Crystal & Space group & Theory & Remark & Formation enthalpy [eV/atom] \\
\hline
rhombohedral LaNiSi$_{2}$ & R$\bar{3}$m & AM05 & doubtful: it includes the strain energy of another functional's geometry & -0.82 \\
triclinic CoNi$_{3}$Pt$_{4}$Se$_{16}$ & P1 & rVV10 & - & -0.30 \\